Calculated properties

Calculations on Ni1 Ti3 V1 Zn1 (space group Imm2) with PBEsol yield an energy of formation of -0.15 eV/atom.